Task: estimate the r2SCAN+rVV10 result for Cs<sub>2</sub>NpPbS<sub>4</sub> (P2/m).
Answer: b-axis electron effective mass 5.1 mₑ and electron effective mass along the c axis 18 mₑ

Q: What does r2SCAN+rVV10 give for BrSeY (Pmmn)?
A: The electron effective mass m<sub>e</sub>* along the a direction is 0.73 mₑ, the electron effective mass along the c axis is 1.2 mₑ and the b-axis electron effective mass is 1.4 mₑ.

Task: estimate the DFT-r2SCAN result for Ba<sub>3</sub>O<sub>9</sub>W<sub>2</sub> (R-3m).
Answer: electron mass m* in the basal (ab) plane 0.98 mₑ and electron effective mass along the c axis 1.8 mₑ

Q: What does r2SCAN+rVV10 give for RbHoSe2 (R-3m)?
A: The electron mass m* in the basal (ab) plane is 0.45 mₑ and the electron effective mass along the c axis is 0.67 mₑ.

Q: What does r2SCAN+rVV10 give for ClI<sub>2</sub>Zr (Amm2)?
A: The electron effective mass along the c axis is 0.88 mₑ, the b-axis electron effective mass is 1.4 mₑ and the electron effective mass m<sub>e</sub>* along the a direction is 5.4 mₑ.

Task: estimate the DFT-r2SCAN result for Cs2RbPO4 (Imm2).
Answer: b-axis electron effective mass 0.46 mₑ, electron effective mass m<sub>e</sub>* along the a direction 0.58 mₑ and electron effective mass along the c axis 0.64 mₑ

Task: estimate the DFT-r2SCAN result for zinc diphosphate (Zn<sub>2</sub>P<sub>2</sub>O<sub>7</sub>) (C2).
Answer: m<sub>e</sub>* at 23° from the ab-plane normal 0.49 mₑ and m<sub>e</sub>* perpendicular to that axis 0.57 mₑ

Task: estimate the DFT-r2SCAN result for CaLi<sub>4</sub>P<sub>2</sub> (R-3m).
Answer: electron mass m* in the basal (ab) plane 0.60 mₑ and electron effective mass along the c axis 0.33 mₑ

Task: estimate the r2SCAN+rVV10 result for ClHHgO<sub>4</sub> (Pbcm).
Answer: electron effective mass along the c axis 0.56 mₑ, b-axis electron effective mass 1.5 mₑ and electron effective mass m<sub>e</sub>* along the a direction 4.3 mₑ

Q: What does r2SCAN+rVV10 give for C12H19Cl3N2O (P1)?
A: The electron effective mass m<sub>e</sub>* along the a direction is 5.0 mₑ.

Q: What does r2SCAN+rVV10 give for ordered CaBr<sub>1.5</sub>Cl<sub>0.5</sub> (P-3m1)?
A: The electron mass m* in the basal (ab) plane is 0.82 mₑ and the electron effective mass along the c axis is 2.2 mₑ.

Task: estimate the DFT-r2SCAN result for C<sub>2</sub>NaO<sub>6</sub>Tm (C2/c).
Answer: b-axis electron effective mass 0.97 mₑ, electron m* at 19° relative to [101] 1.0 mₑ and electron m* at 14° relative to [10−1] 1.6 mₑ

Q: What does DFT-r2SCAN give for AtCsO<sub>6</sub>Sr<sub>2</sub> (R3)?
A: The electron mass m* in the basal (ab) plane is 1.1 mₑ and the electron effective mass along the c axis is 1.2 mₑ.

Task: estimate the DFT-r2SCAN result for HfLi<sub>2</sub>MgSe<sub>4</sub> (P2/m).
Answer: b-axis electron effective mass 0.21 mₑ, conduction-band effective mass along the [101] axis 0.71 mₑ and conduction-band effective mass along the [10−1] axis 17 mₑ

Task: estimate the r2SCAN+U result for AgCl<sub>6</sub>CrMn (P-31c).
Answer: electron mass m* in the basal (ab) plane 4.7 mₑ and electron effective mass along the c axis 2.5 mₑ

Q: What does DFT-r2SCAN give for AgCuF<sub>6</sub>Pt (P4<sub>2</sub>nm)?
A: The electron mass m* in the basal (ab) plane is 1.1 mₑ and the electron effective mass along the c axis is 24 mₑ.

Q: What does r2SCAN+rVV10 give for Br<sub>2</sub>La<sub>2</sub>Pb (R-3m)?
A: The electron mass m* in the basal (ab) plane is 0.32 mₑ and the electron effective mass along the c axis is 1.8 mₑ.

Task: estimate the DFT-r2SCAN result for GeNa<sub>4</sub>O<sub>3</sub> (Cc).
Answer: electron m* at 9° relative to [10−1] 0.96 mₑ and electron m* at 10° relative to [101] 1.3 mₑ

Q: What does r2SCAN+rVV10 give for GeHg<sub>2</sub>S<sub>4</sub> (I-42m)?
A: The electron mass m* in the basal (ab) plane is 0.17 mₑ and the electron effective mass along the c axis is 0.27 mₑ.

Q: What does r2SCAN+rVV10 give for Cl<sub>8</sub>K<sub>2</sub>PbPu (Pmmm)?
A: The electron effective mass m<sub>e</sub>* along the a direction is 3.3 mₑ.

Task: estimate the r2SCAN+rVV10 result for Fr<sub>2</sub>P<sub>3</sub> (Fmmm).
Answer: electron effective mass along the c axis 0.33 mₑ, b-axis electron effective mass 0.52 mₑ and electron effective mass m<sub>e</sub>* along the a direction 1.5 mₑ

Q: What does DFT-r2SCAN give for C<sub>4</sub>HgMnN<sub>4</sub>Se<sub>4</sub> (I-4)?
A: The electron mass m* in the basal (ab) plane is 1.5 mₑ and the electron effective mass along the c axis is 2.2 mₑ.

Q: What does r2SCAN+rVV10 give for C<sub>10</sub>H<sub>14</sub>S<sub>2</sub> (C2/c)?
A: The electron m* at 17° relative to [101] is 0.78 mₑ, the b-axis electron effective mass is 0.96 mₑ and the electron m* at 10° relative to [10−1] is 2.5 mₑ.

Q: What does r2SCAN+rVV10 give for GaBr2F (Pnna)?
A: The electron effective mass m<sub>e</sub>* along the a direction is 0.44 mₑ, the b-axis electron effective mass is 0.45 mₑ and the electron effective mass along the c axis is 0.69 mₑ.